Simulation summary

zeta′-Au5Sn by r²SCAN -> volumetric mass density 16.60 g/cm³, E_compound − E_competing phases 35 meV/atom, cohesive energy (E_coh) 3.40 eV/atom, N(EF) 0.28 per eV per atom; vs expt.: density = 16300 kg/m³ (ζ')
Zn2NF (Pna21) by r2SCAN+rVV10 -> volumetric mass density 5.21 g/cm³, cohesive energy (E_coh) 3.27 eV/atom